Simulation summary

| Compound | Theory | Ideal work of separation [J/m²] | Interfacial work of adhesion (bounded above by 2γ of the metal) [J/m²] | Equilibrium contact angle [degrees] | Separation between the metal and substrate slabs [Å] |
|---|---|---|---|---|---|
| Na(110)/N-terminated tungsten carbide-type TaN(10−12) | r²SCAN+rVV10 | 1.55 | 0.526 | 0 | 1.24 |